Formula; Space group; Theory; Result
CsCl-type AlRh; -; PBEsol; magnetic moment per atom 0.00 μB/atom
Nb5LiC4O2; P-3m1, trigonal; r2SCAN; volume 10.9 Å³/atom
(0001)-oriented Ir2SrO6 surface; P-31m, trigonal; r2SCAN; specific surface energy 0.88 J/m²
Be2(BO3)(OH)·H2O; P1, triclinic; r2SCAN; "shear modulus μ 50 GPa; E-modulus 124 GPa"